Ag(100)/BaSnO3(100) was studied in r²SCAN+rVV10 (remark: this method failed a lab check: work of separation), where its interfacial work of separation equals 1.37 J m-2.
YF3(010)/MgF2(110) was studied in r²SCAN+rVV10, where its interfacial work of separation equals 0.803 J m-2, its minimum distance across the interface d_min equals 1.90 Å and its dipole potential step across the interface equals -0.816 eV.